Calculated properties

[r²SCAN] MgPt2O4 (I41/a), ISPIN = 1: formation energy from the elements = -1.2 eV/atom
[r²SCAN] rubidium lead bromide (RbPbBr3) (R-3): calculated bandgap energy = 3.7 eV
[r2SCAN+U] LuMnMo2ReO12 (R3): net magnetic moment μ = 0.0 μB/atom
[r2SCAN, of the electrons alone] α-sodium aluminate: refr. index = 1.669, linear birefringence = 0.057 [expt.: NaAlO2 (Pna21): refractive index = 1.566 (at 589 nm)]
[r²SCAN] U5Ge4 (P63/mcm): net magnetic moment μ = 1.7 μB/atom
[r2SCAN+rVV10] NaWOF2 (Pna21): mass per unit volume = 7.08 g/cc, energy relative to competing phases = 515 meV atom⁻¹, cohesive energy = 4.88 eV/atom
[HSE] beta-calcium nitride: calculated direct band gap = 1.86 eV [expt.: Ca3N2 (α, anti-bixbyite, Ia-3): band gap = 1.55 eV]
[r²SCAN] L12 yttrium trialuminide: bulk modulus B = 82 GPa
[GGA-PBEsol] CaMnO2 (Pmmn): volume = 12 A^3/atom
[r2SCAN+rVV10] Be11CAs6 (R3): net magnetic moment μ = 0.0 μB/atom
[r²SCAN] In3GaP4 (P-43m): formation energy from the elements = -0.4 eV/atom
[r²SCAN] CsTlF3 (Fm-3m): mass per unit volume = 5.97 g/cc, energy relative to competing phases = -15 meV atom⁻¹, cohesive energy = 3.52 eV/atom
[r2SCAN+rVV10] Ir2SbS3 (P21) (remark: the magnetic order is undecided): net magnetic moment μ = 0.1 μB/atom
[r²SCAN] CeMn3Rh3As4 (P-6m2): mass per unit volume = 8.42 g/cc, energy relative to competing phases = 43 meV atom⁻¹, cohesive energy = 4.47 eV/atom, DOS at E_F = 0.52 per eV per atom
[r²SCAN] KNaHgTe2 (I-4m2): mass per unit volume = 5.12 g/cc, energy relative to competing phases = 21 meV atom⁻¹, cohesive energy = 2.20 eV/atom
[r2SCAN+rVV10] KAcTc2O6 (Fm-3m): mass per unit volume = 7.42 g/cc, cohesive energy = 5.89 eV/atom